Simulation summary

A neutral Li interstitial defect in IrInO4 (P21/c) (24-atom cell) was studied in HSE06, where its density of states within about 0.4 eV of the Fermi energy equals 0.216 states/eV per atom.
Within r²SCAN-L, ordered YGa0.75Al0.25 (Pmm2) is found to have a density of states within about 0.4 eV of the Fermi energy of 0.763 states/eV per atom.
Within SevenNet-l3i5 (machine-learned potential), Ba2TmCu3O6 (P4/mmm) is found to have a volume per atom of 15.1 Å^3/atom.
Within HSE06, W substituting for Ga in Ti2GaC MAX phase (P63/mmc) (1 in 8) is found to have a density of states within about 0.4 eV of the Fermi energy of 0.391 states/eV per atom.
Within PBEsol, NaLiMgTe2 (Cm) is found to have a conduction-band effective mass of 0.18 m0.
A neutral Ni-site vacancy (site 2 of 2) in PtNi6Sn (P-6m2) (24-atom cell) was studied in HSE06 (remark: doubtful: the cells may be in different spin or electronic states, so their differences needn't come from the stated change), where its density of states within about 0.4 eV of the Fermi energy equals 0.307 states/eV per atom, its spin polarization ratio near the Fermi energy equals -15.38 %, its M_tot per cell equals 13.79 Bohr magnetons and its maximum local spin moment equals 0.899 Bohr magnetons.
Pt substituting for Au (site 3 of 4) in Au9CuIn2 (P4/mmm) (1 in 18) was studied in r2SCAN, where its density of states within about 0.4 eV of the Fermi energy equals 0.298 states/eV per atom.
A vanadium substitutional on Cd in cinnabar-type CdTe (P3121) (1 in 12) was studied in MACE-MPA-0+D3(BJ) (machine-learned potential), where its substitution energy E_sub equals 1.33 eV.
a (010)-oriented BaAsF surface (C2/m) (8.9 Å film) was studied in rev-vdW-DF2, where its ionization energy equals 2.60 eV.
a (10-10)-oriented Ca4RhAg3 surface (R-3m) (7.3 Å film) was studied in r2SCAN, where its work function equals 2.87 eV.
Within LDA, a Zn substitutional on Bi (next to 3 S) in sulphotsumoite (Bi3Te2S) (1 in 18) (remark: doubtful: it includes the strain energy of another functional's geometry) is found to have a substitution energy E_sub of 0.22 eV.
a (11-20)-oriented Rb5AgAs2 surface (R-3m) (8.9 Å film) was studied in MS1, where its electron affinity χ equals 2.24 eV.
a (010)-oriented ordered ZnSe0.5Te0.5 surface (Cm) (10.4 Å film) was studied in SG4, where its calculated bandgap equals 1.67 eV. When bulk ZnSe0.5Te0.5 (alloy, F-43m) is measured, the band gap is 2.12 eV.
A neutral Ni vacancy (site 1 of 5) in TaNi14Ga (P4/mmm) (32-atom cell, from the pure elements) was studied in PBEsol, where its E_f equals 1.63 eV.
Within SevenNet-0 (machine-learned potential), MgNbCo2 (Fm-3m) (remark: without LO-TO splitting) is found to have a highest-frequency Γ mode without LO–TO splitting of 324 cm⁻¹.
Within HSE06, a (11-20)-oriented MgTi2C surface (P63/mmc) (7.7 Å film) (remark: doubtful: it includes the strain energy of another functional's geometry) is found to have a specific surface energy of 2.18 J m-2.
Within HISS, a (11-20)-oriented KZnP surface (P63/mmc) (6.1 Å film) is found to have a calculated direct band gap of 2.003 eV.
Within r2SCAN, a neutral N interstitial defect in MgPd3Au12 (P4/mmm) (32-atom cell) is found to have a largest displacement of a host atom of 0.228 Å.
A Sb substitutional on Te (next to 3 Pb and 3 Sn) in MgPb3Sn2Te6 (P-1) (1 in 18) was studied in PBEsol, where its substitution energy E_sub equals 0.94 eV.
Within r2SCAN, a (010)-oriented Y6AuSe5 surface (C2/m) (12.1 Å film) (remark: doubtful: it includes the strain energy of another functional's geometry) is found to have a specific surface energy of 0.94 J m-2.
A neutral Mn-site vacancy in TaMn2Ga (Fm-3m) (32-atom cell, from the pure elements) was studied in PBEsol, where its E_f equals 1.24 eV.
Within r2SCAN, a neutral Nb antisite on the Mo site in NbW5Mo2 (I4/mmm) (32-atom cell) is found to have a density of states within about 0.4 eV of the Fermi energy of 0.410 states/eV per atom.
Within optB88-vdW, a (001)-oriented Hf2Pd2Au surface (Cmcm) (9.7 Å film) is found to have a work function of 3.98 eV.
Within PET-OMat-S (machine-learned potential), Zn substituting for Al (site 2 of 2) in Sc3In3Al2N8 (P3m1) (1 in 4) is found to have a substitution energy E_sub of 3.79 eV.
Within r2SCAN, the (100) surface of Sn2GeSi (Ama2) (8.5 Å film, hydrogen-capped) is found to have a distance between the slab's top and bottom atomic planes, not counting H of 6.918 Å and a d_min (non-H atoms only) of 2.377 Å.
Within r²SCAN+SOC, Mg substituting for Ag (site 4 of 5) in Ag5CuAl4 (Pm) (1 in 20) (remark: doubtful: it includes the strain energy of another functional's geometry) is found to have a substitution energy E_sub of -0.03 eV.
Within PBEsol, CoPdNi2 (R3m) is found to have a cell length a of 2.566 Å, a length of lattice vector c of 24.50 Å, a density of 10.09 g/cm³, a mean distance to the closest neighbouring atom of 2.453 Å and a minimum nearest-neighbour distance of 2.415 Å.
Within PBEsol, a (11-20)-oriented Al2BP2As surface (P3m1) (3.7 Å film) is found to have an electron affinity χ of 4.08 eV.
Within PBEsol, a Ga substitutional on Ge in EuHgGeSe4 (Ama2) (1 in 4) is found to have a M_tot per cell of 27 Bohr magnetons and a maximum local spin moment of 6.705 Bohr magnetons.
A sheet of MoVTe4 (Cm) (3 layers) was studied in r²SCAN+D3(BJ), where its cleavage energy Ecl equals 0.57 J m-2.
A Nb substitutional on Cu (site 2 of 2) in Cu2ZnGeTe4 (I-4) (1 in 8) was studied in HSE06 (remark: doubtful: the moment doesn't fit the electron count, so bands are partly filled on this k-mesh), where its calculated energy of the lowest unoccupied state relative to the highest occupied state equals 0.000 eV, its M_tot per cell equals 1.75 Bohr magnetons and its maximum local spin moment equals 1.211 Bohr magnetons.
a (001)-oriented MnPd10 surface (C2/m) (5.9 Å film) was studied in PBEsol, where its net magnetization equals 0.43 μB per atom.